DFT results

Within LAK, GdPt in Pnma, No. 62 is found to have a spin moment of Gd of 7.14 μB.
Within r2SCAN0, GdPd in Cmcm, No. 63 is found to have a spin moment of Gd of 7.20 μB.